Simulation summary

transition-state theory on PBE0-D3(BJ) on r2SCAN+rVV10 geometries run on amorphous hydrogenated silicon carbonitride (a-SiCN:H) containing 39 at.% hydrogen (Si36N22C28H54 model), one NH3 molecule (remark: not checked against measurements; the glass is a bond-switching model; may hold only below about 10^4 Pa; uncertain by an order of magnitude or more; a real film may be far more permeable; in some cells a lower path may be missing) finished: base-10 logarithm of the dilute-gas permeability P in mol/(m s Pa) at 25 °C, median across 5 cells = -19.4
HSE06 on r2SCAN+rVV10 geometries run on non-polar orthorhombic Hf0.5Zr0.5O2 (space group Pbcn) doped with 12.5 cat.% Ti, relaxed lattice parameters and positions (zero stress), one Hf14Zr14Ti4O64 SQS, no configurational averaging (remark: not checked against measurements) finished: calculated bandgap (counting any defect levels) = 5.08 eV
r2SCAN with HSE06 band edges run on quartz (SiO2) [P3221], B interstitial (B_i) (remark: a lower state may be missing; such peaks were too low in GaN) finished: luminescence band maximum for radiative capture of a hole by the defect with charge -1 = 3.26 eV
r²SCAN run on monoclinic HfO2 [P21/c], Cr on the Hf site (CrHf) finished: d_NN(Cr–O) at q = +2 = 1.68 angstrom, magnitude of the Cr displacement from its lattice site for defect charge +2 = 0.24 angstrom
transition-state theory on rev-vdW-DF2//r2SCAN+rVV10 run on clean (0001) surface of ruthenium, reaction Hf(OtBu)4 → C16H35HfO4* + H* (by C-H scission; Hf(OtBu)4 = tetrakis(tert-butoxo)hafnium) at a full inhibitor layer of trimethoxy(propyl)silane (bound by Si(nPr)(OMe)3 → SiC6H15O3* + ½ H2; 1.9 per nm²), less one molecule per cell,, cell footprint 1.57 nm², gas pressure set to 10 Pa (remark: not checked against measurements; assumes that the H is carried off; with estimated vibrations) finished: log10 of the net rate per site in s⁻¹ at 150 °C, ignoring competing reactions = -0.6, log10 of the net rate per site in s⁻¹ at 250 °C, ignoring competing reactions = -1.6, log10 of the net rate per site in s⁻¹ at 350 °C, ignoring competing reactions = -2.2
ωB97M-V//r2SCAN+rVV10 run on ScF3(100) (5-fold-coordinated site), reaction Sc* + 3 F* + 3 CH3OH(g) → Sc vacancy + Sc(OCH3)3(g) + 3 HF(g) at a top Sc atom (originally bonded to 5 F), A = 1.62 nm² per surface cell (remark: r2SCAN+rVV10 missed its lab check on which materials etch; the vacancy's form may be peculiar to r2SCAN+rVV10) finished: overall reaction energy per atom removed = 7.05 eV
r2SCAN+rVV10//PBE0-D3(BJ) run on gas-phase reaction Al(N(CH3)2)2I → AlH(N(CH3)2)I + CH3NCH2 (remark: not checked against measurements) finished: molar enthalpy of reaction at 298 K = 172.3 kJ/mol
r²SCAN run on m-HfO2(001) between two Ti3AlC(001) contacts, C atom (bonded to 6 Ti at 2.02 to 2.21 Å; 3.0 Å from the defect's centre; 1.9 Å into the electrode from the electrode's outer plane) at interstitial O (4.1 Å into the electrode from the electrode's outer plane) in a stack (remark: one small model of the interface; the stack's own moments are left out) finished: Bader charge on C in the ground state = -2.27 e
optB88-vdW//r2SCAN+rVV10 run on amorphous Si3N4 with 4.3 NH2 and 4.3 NH per 100 Å² of surface, reaction BuSH → SBu* + H* (by S-H scission, opening one of the surface's Si-N bonds; BuSH = butanethiol), slab cell with a surface area of 1.16 nm² (remark: not checked against measurements; its edge-sharing tetrahedra may be unusually reactive; one patch of a glass that a learned potential made; the slab has a lower form) finished: ΔE_r for forming the adsorbed products from the non-interacting reactants = -0.85 eV
r²SCAN run on a-InGaZnO4 (low density, 5.24 g/cc), O atom (neighbours Ga at 1.88 Å (which has 4 O), Ga at 1.92 Å (5 O), In at 2.11 Å (4 O); 3.41 Å from the defect) at an O vacancy (charge 0; the missing O was bonded to 2 In and 2 Zn; nearest metals In at 1.8 Å, In at 2.2 Å, Zn at 2.5 Å and Zn at 2.6 Å) (remark: such values missed their lab check; a learned potential made the glass) finished: ¹⁷O quadrupolar coupling constant C_Q = 3.36 MHz, quadrupolar asymmetry parameter η_Q = 0.78
r2SCAN+rVV10 run on m-ZrO2(-111) hydroxylated with 4.5 bridging OH nm⁻², reaction [C6H6N]* + Ru(EtCp)2 → EtCp* + [C6H6N]Ru(EtCp)* (Ru(EtCp)2 = bis(ethylcyclopentadienyl)ruthenium) at a full inhibitor layer of aniline (bound by aniline + OH* → C6H6N* + H2O; 2.3 per nm²), slab cell with a surface area of 1.33 nm² (remark: not checked against measurements; from a constrained structure, not a true saddle) finished: transition-state energy referenced to the reactants at infinite separation = 1.06 eV, energy barrier with respect to the adsorbed state = 2.07 eV
RPBE//rev-vdW-DF2 run on reaction Rh(cod)Cp(g) + 35/2 HCHO(g) → Rh(s) + 35/2 CO(g) + 13 CH4(g), cod: 1,5-cyclooctadiene (remark: this method missed its lab check, putting depositions too far uphill) finished: ΔE_el for the reaction = -9.72 eV, Δ_rG at 200 °C, p_i = 1 bar for every gas = -18.44 eV, Δ_rG at 300 °C, p_i = 1 bar for every gas = -20.16 eV, Δ_rG at 400 °C, p_i = 1 bar for every gas = -21.85 eV
rev-vdW-DF2 run on SiCl4 on θ-TaN(0001) carrying a complete NH overlayer in the lattice sites of the next N layer, associative (non-dissociative) adsorption at 1.12 nm⁻² (remark: not checked against measurements; an idealized termination) finished: adsorption energy (negative if bound) = -0.36 eV
ωB97M-V//ωB97X-D3(BJ) run on MoCl5···Si(OH)(OSiH3)3 reactant complex leading to Mo(OSi(OSiH3)3)Cl4 and HCl in the gas phase, doublet; second reactant: a molecular model of a lone silanol; surface modeled: silica (remark: not checked against measurements) finished: enthalpy relative to the separated reactants at 298 K = -72.0 kJ/mol
PBE0-D3(BJ)/SMD//B3LYP-D4 run on HCl-induced splitting of GeH2(SiH3)-OH (SiGe model cluster) at its Ge–O bond under aqueous conditions, 3 additional explicit water molecules, 1 M preassociated etchant, associative pathway (remark: this method missed its lab check; the change with temperature is unreliable) finished: log10 of the Eyring rate constant per bond (s⁻¹) at 80 °C and 1 M preassociated etchant = 7.9
transition-state theory on r2SCAN+rVV10 run on a-Al2O3 with a surface OH coverage of 7.2 per nm², bis(cyclopentadienyl)dihydridomolybdenum adsorbed on a full inhibitor layer of (dimethylamino)trimethylsilane (bound by SiMe3(NMe2) + H* → SiC3H9* + C2H7N; 2.7 per nm²), less one molecule per cell,, cell footprint 1.11 nm², gas pressure set to 10 Pa (remark: not checked against measurements; one patch of a glass that a learned potential made; the slab has a lower form; with estimated vibrations) finished: log₁₀ of the equilibrium fractional surface coverage of the undissociated molecule at 250 °C, reactions excluded = -5.4
LAK on r2SCAN geometries run on In-Ga-Zn oxide (amorphous, 2:1:1 metal atomic ratio), O atom (bonded to 2 In and 1 Ga at 1.84 to 2.16 Å), melt-quench model no. 2, without defects (remark: such values missed their lab check; a learned potential made the glass) finished: ¹⁷O quadrupolar coupling constant C_Q = 4.81 MHz
B3LYP-D4/C-PCM with no outer waters run on [Ru(C3H4N2)2(H2O)4]3+ cation in aqueous media, octahedral, doublet, ligand bound by 2 ring N, protonated at ring N ×2; ligand, in any protonation state: pyrazole finished: O–H bond length for the most positively charged H = 0.974 angstrom, zero-point energy correction = 663.7 kJ/mol, coordination number of the Ru center = 6
HSE06 on r2SCAN+rVV10 geometries run on zinc blende GaN with Ca on 4.17% of the cation sites and Ti on 4.17% of the cation sites, stress-free, one quasi-random Ga44Ca2Ti2N48 cell (remark: this method missed its lab check) finished: calculated bandgap (counting any defect levels) = 2.65 eV
optB86b-vdW run on 5-layer stack of WS2 in AbA CaC BcB CaC AbA stacking, sites labeled bottom to top, uppercase for anions and lowercase for cations (remark: not checked against measurements) finished: change in average atomic-site electrostatic potential from layer 1 to layer 2 (numbered from the bottom up) = 64.2 mV, change in average atomic-site electrostatic potential from layer 2 to layer 3 (numbered from the bottom up) = 57.2 mV, change in average atomic-site electrostatic potential from layer 3 to layer 4 (numbered from the bottom up) = -57.2 mV, change in average atomic-site electrostatic potential from layer 4 to layer 5 (numbered from the bottom up) = -64.2 mV
r²SCAN run on CoSi2 [Fm-3m], fluorite-type structure, in compression along [110], other stresses relaxed (remark: past the first instability in r2SCAN) finished: compressive true stress σ_true at 14% compressive strain = 14.8 GPa, compressive true stress σ_true at 16% compressive strain = 18.3 GPa, compressive true stress σ_true at 18% compressive strain = 20.9 GPa, compressive true stress σ_true at 20% compressive strain = 24.2 GPa, compressive true stress σ_true at 21% compressive strain = 24.0 GPa, compressive true stress σ_true at 22% compressive strain = 22.3 GPa
harmonic transition-state theory on RPBE//rev-vdW-DF2 run on dissociation of adsorbed MoOI into adsorbed MoO and I on Mo(321) (remark: an earlier saddle may be higher) finished: base-10 logarithm of the forward reaction rate constant in s⁻¹ at 200 °C = 11.3, base-10 logarithm of the forward reaction rate constant in s⁻¹ at 300 °C = 11.5, base-10 logarithm of the forward reaction rate constant in s⁻¹ at 400 °C = 11.5, log10(k_rev/s⁻¹) at 300 °C, per site at unit coverages = 10.9
r²SCAN run on Cu [Fm-3m], substitutional Rh (RhCu), supercell with 108 lattice sites finished: Rh site moment, m(Rh) = 0.00 μB
optB88-vdW//rev-vdW-DF2 run on decomposition of surface-bound TiBr to Ti* and Br* on Si-terminated C54 TiSi2 (111) (remark: this method puts whole depositions too far uphill) finished: ΔE_r (each adsorbed species calculated separately) = 1.09 eV